Computed values

Al3 Ni1 Rh2 in P-3m1, No. 164, neutral Ni antisite on the Rh site (Ni_Rh), supercell size: 36 atoms by GGA-PBEsol -> density of states within about 0.4 eV of the Fermi energy 0.521 states/eV per atom
Au2 Ba1 Se4 Si1 in I222, No. 23 by GGA-PBEsol -> ΔHf -0.72 eV atom⁻¹
Fe3 Mn1 Ni4 in I4/mmm, No. 139 by PET-OMat-S (machine-learned potential) -> ΔHf -0.04 eV atom⁻¹
Hf2 Sc8 Zr1 (001) in P-1, No. 2, film thickness 13.7 Å by GGA-PBEsol -> density of states within about 0.2 eV of the Fermi energy 1.599 states/eV per atom
Au4 Cu3 In1 in C2/m, No. 12, neutral Cu-site vacancy (V_Cu) (next to 8 Au and 4 Cu), 32-site supercell, all Δμ = 0 relative to the elemental phases by GGA-PBEsol (remark: doubtful: it relaxed to a cell whose proportions differ from the given one's by over 8%) -> E_f 0.61 eV
CsAuC2 in P4/mmm, (110) surface, 6.7 Å film by optB88-vdW -> VBM depth below vacuum 4.75 eV
Ge1 Rh1 Ta1 (010) in Pnma, No. 62, film thickness 7.7 Å by GGA-PBEsol -> calculated band-gap energy 0.00 eV
C2 Ta1 W1, (11-20) slab, ≈7-Å-thick layer by optB88-vdW -> density of states within about 0.2 eV of the Fermi energy 0.545 states/eV per atom
Au2 Nb1 Zn3 (101) in P4/mmm, No. 123, film thickness 11.1 Å by HSE -> density of states within about 0.2 eV of the Fermi energy 0.410 states/eV per atom
Ag2 Pd2 Sr7 in Imm2, No. 44, neutral Sr-site vacancy (V_Sr) (next to 3 Ag and 2 Pd), 33-site supercell, all Δμ = 0 relative to the elemental phases by GGA-PBEsol (remark: doubtful: a label or description may not fit the structure that was computed) -> E_f 1.28 eV
Al3 As3 In1 Sb1 in P3m1, No. 156 by GGA-PBEsol -> shear sound speed (polycrystalline) 2.677 km/s, Debye temperature ΘD from the average sound velocity 301.3 K
Al3 C3 Hf4 Nb2 in C2/c, No. 15, neutral Hf-site vacancy (V_Hf) (site 1 of 2), 24-site supercell, all Δμ = 0 relative to the elemental phases by r²SCAN -> E_f 5.00 eV
Al4 As1 In4 P7 in P2, No. 3, Sn-for-P substitution (Sn_P) (site 3 of 5), substituted fraction x = 1/14 by r²SCAN (remark: doubtful) -> total magnetic moment per cell 0.332 μB, largest local magnetic moment (spin contribution) 0.087 μB
Ge1 Ir2 La1 P1 (100) in P4/nmm, No. 129, film thickness 4.1 Å by GGA-PBEsol -> electron work function 3.89 eV
Cu2 Mg1 Sc1 (10-10) in P63/mmc, No. 194, film thickness 3.8 Å by MS-B86bl -> density of states within about 0.2 eV of the Fermi energy 0.697 states/eV per atom
B1 Ta1 in Cmcm, No. 63, Nb-for-Ta substitution (Nb_Ta), 12.5% Nb substitution by r²SCAN -> a-axis lattice constant 3.283 Å, b lattice parameter 8.693 Å, lattice parameter c 3.154 Å, ⟨dNN⟩ (dopant site, 7-fold coordination) 2.431 Å, relative change in volume per atom 0.216 %
Mg2 Rh1 Sr1 (11-20) in R3m, No. 160, film thickness 4.6 Å by HSE (remark: doubtful) -> electron work function 3.10 eV
Al8 Hf3 Sc1 in P3m1, No. 156 by r²SCAN -> density of states within about 0.4 eV of the Fermi energy 0.380 states/eV per atom
Co4 Nb1 Ni1 in F-43m, No. 216, Hf-for-Nb substitution (Hf_Nb), substituted fraction x = 1/4 by PBEsol+DMFT -> largest long-lived d-shell local moment in the paramagnetic state 0.532 μB, maximum instantaneous local moment of a d shell 1.756 μB
Ta4Ga2C in Pbam, (100) surface, 10.8 Å film by HSE -> electron work function 4.18 eV
In1 Pd3 Ti2 in P-3m1, No. 164, Sc-for-Ti substitution (Sc_Ti) (next to 3 In, 8 Pd and 3 Ti), substituted fraction x = 1/12 by HSE -> energy of substitution -1.10 eV
S2 Se1 Zn3 in P-4m2, No. 115, P-for-S substitution (P_S) (site 2 of 2), substituted fraction x = 1/16 by r²SCAN -> energy of substitution 2.62 eV
β-MgMoO4, Ga-for-Mg substitution (Ga_Mg) (site 2 of 2), 25% Ga substitution by r²SCAN -> a-axis lattice constant 10.17 Å, b lattice parameter 9.189 Å, lattice parameter c 7.070 Å, ⟨dNN⟩ (dopant site, 6-fold coordination) 1.999 Å, relative change in volume per atom -2.169 %
Cd1 O5 Zn4 in I-4m2, No. 119, Hg-for-Zn substitution (Hg_Zn) (site 1 of 2), substituted fraction x = 1/20 by DD-r2SCANH -> calculated width of the largest electronic gap close to EF 2.182 eV, calculated highest occupied to lowest unoccupied eigenvalue gap 2.182 eV
Ag2 Ca1 In1 in P63/mmc, No. 194 by GGA-PBEsol -> lowest zone-centre optic mode frequency (negative when imaginary) 49.30 cm^-1
P4 Pd2 Sr1 in I4/mmm, No. 139 by DFT-LDA (remark: doubtful: it includes the strain energy of another functional's geometry) -> ΔHf -0.68 eV atom⁻¹
3R-MoS2 in R3m, No. 160, I-for-S substitution (I_S) (site 2 of 2), substituted fraction x = 1/32 by DD-RSH-CAM (remark: doubtful) -> calculated width of the largest electronic gap close to EF 0.673 eV, calculated highest occupied to lowest unoccupied eigenvalue gap 0.673 eV
Ag1 Co2 Ru1 (11-20) in P3m1, No. 156, film thickness 5.3 Å by HSE -> total magnetic moment per atom 1.40 μ_B/atom
Al2 As3 In4 P3 in R3, No. 146 by PET-OMAD-S (machine-learned potential) -> elastic constant C44 24.97 GPa, Poisson's ratio (Voigt–Reuss–Hill average) 0.300, Vickers hardness predicted by an empirical model 4.425 GPa, isotropic aggregate VP 4.718 km/s, shear sound speed (polycrystalline) 2.520 km/s, Debye temperature ΘD from the average sound velocity 286.9 K
As2 Ga1 In2 Sb1 in P1, No. 1, neutral As-site vacancy (V_As) (site 3 of 4), supercell size: 36 atoms by r²SCAN -> mean outward displacement of first-shell atoms from the defect site -0.252 Å, maximum change in position of a host atom 0.847 Å
Ag1 Ca4 Cu3 F4 Te4 in I-42m, No. 121 by LAK -> calculated band-gap energy 2.32 eV
Fe4 Ni1 Pt3 in P4/mmm, No. 123 by DFT-LDA -> density of states within about 0.2 eV of the Fermi energy 0.733 states/eV per atom, spin polarization ratio near the Fermi energy -44.67 %, largest local magnetic moment (spin contribution) 2.808 μB